Calculated properties

transition-state theory on rev-vdW-DF2//r2SCAN+rVV10 (no better than guessing on published processes) run on bare W(110) versus amorphous Si3N4 with 4.3 NH2 and 4.3 NH per nm², initial uptake of tris(dimethylamino)silane after the inhibitor aniline (100 Pa; a full layer wherever it stays), precursor at 10 Pa (remark: this method missed its lab check on sticking probabilities; first steps on ideal surfaces, not a film's selectivity; one patch of a glass that a learned potential made; the reference surface relaxed to a lower form; the slab has a lower form; this approach missed its lab check on selectivity; uptake on W(110) is rough) finished: log10 of the ratio of the uptake rate on W(110) to that on Si3N4 at 150 °C = 6.6, log10 of the ratio of the uptake rate on W(110) to that on Si3N4 at 250 °C = 5.0, log10 of the ratio of the uptake rate on W(110) to that on Si3N4 at 350 °C = 4.0